First-principles data

formula	case	method	remark	He ion energy at which the maximum energy transfer equals the threshold recoil energy [eV]	Ne ion energy at which the maximum energy transfer equals the threshold recoil energy [eV]	Ar ion energy at which the maximum energy transfer equals the threshold recoil energy [eV]	Kr ion energy at which the maximum energy transfer equals the threshold recoil energy [eV]	Xe ion energy at which the maximum energy transfer equals the threshold recoil energy [eV]	electron energy at which the maximum energy transfer T_max equals the threshold recoil energy [keV]
Si(111), with one H on each top Si atom, then modified (added HF: 2.6 per nm²)	recoil ejection of F from the surface, kick along the outward normal to the F atom, which has 1 F-Si bond to the surface and is outermost, 1.15 nm² cell at 0 K	r2SCAN molecular dynamics	this method missed its lab check on differences between elements' cohesive energies; may be off, as the trajectory didn't conserve energy well; from the kinematics of one elastic head-on hit from behind, so not a sputtering threshold	8.34	4.80	5.49	7.96	10.9	39.9
rearranged form of fluorinated β-Ga2O3(010), with terminal F and bridging F	recoil ejection of O from the surface, momentum imparted along the outward normal to O lying 1.75 Å below the uppermost atom and held to the surface by 3 O-Ga bonds, 1.37 nm² surface cell at 0 K	r2SCAN molecular dynamics	not checked against measurements; from the kinematics of one elastic head-on hit from behind, so not a sputtering threshold	14.7	9.54	11.5	17.5	24.3	64.6
HBr-modified Ge(100) (3.1 HBr nm⁻² added to the bare p(2×2) buckled-dimer surface)	recoil ejection of Br from the surface, outermost Br atom with 1 Br-Ge bond to the surface, recoil along the outward surface normal, 1.28 nm² cell, 0 K	r2SCAN molecular dynamics	this method missed its lab check on differences between elements' cohesive energies; from the kinematics of one elastic head-on hit from behind, so not a sputtering threshold	21.1	5.95	4.31	3.83	4.07	124
pristine Mo(100) after an uptake of 15.2 F atoms nm⁻²	recoil ejection of F from the surface, primary knock-on atom F in the topmost position, 2 F–Mo bonds to the slab, directed along the normal toward vacuum, 0.79 nm² cell, 0 K	r2SCAN molecular dynamics	this method missed its lab check on differences between elements' cohesive energies; from the kinematics of one elastic head-on hit from behind, so not a sputtering threshold	8.38	4.82	5.51	7.99	10.9	40.1